Computed values

At the LAK on r²SCAN geometries level, an O atom (bonded to 3 In and 1 Ga; 2.97 Å from the defect) at interstitial H (charge -1; as a hydroxyl; nearest metals In at 2.4 Å, Ga at 2.6 Å, In at 2.6 Å, In at 2.7 Å and In at 2.8 Å) in amorphous In-Ga oxide (In:Ga = 3:1) (remark: such values missed their lab check; a learned potential made the glass; it may ionize in a larger cell; metals trap two of the electrons, and in HSE06 such forms are almost never as stable as charge +1) shows a ¹⁷O quadrupole coupling C_Q (eQV_zz/h) of -2.48 MHz. At the rev-vdW-DF2 level, H atom on Si-terminated IrSi(011) with axes b < a < c and an OH precoverage of 5.1 nm⁻² (in-plane cell area 1.57 nm²) shows a minimum adsorbate–surface H–Ir distance of 1.60 Å. According to detailed balance with unit sticking on r²SCAN+rVV10//rev-vdW-DF2, Al(CH3CH(CH2)CH3)3 adsorbed on Al/Cu-terminated η2-CuAl(001) (axes b < c < a) (remark: the same calculation in rev-vdW-DF2 missed its lab check on binding energies; a pose with a barely broken bond is lower; some starts fell apart, so it may be short-lived) has a log10 k_des (s⁻¹) at 200 °C of 1.3, a log10 k_des (s⁻¹) at 300 °C of 4.4 and a log10 k_des (s⁻¹) at 400 °C of 6.4. At the DFT-r2SCAN level, an O atom (bonded to 3 In; 3.68 Å from the defect) at interstitial H (charge +1; as a hydroxyl; nearest metals Zn at 2.4 Å, Zn at 2.5 Å, In at 2.6 Å, Ga at 2.6 Å and Ga at 2.8 Å) in amorphous indium gallium zinc oxide with an atomic ratio of In:Ga:Zn = 4:1:1 (remark: such values missed their lab check; a learned potential made the glass) shows a ¹⁷O quadrupole coupling C_Q (eQV_zz/h) of 5.94 MHz and an asymmetry parameter of the nuclear quadrupole interaction of 0.16.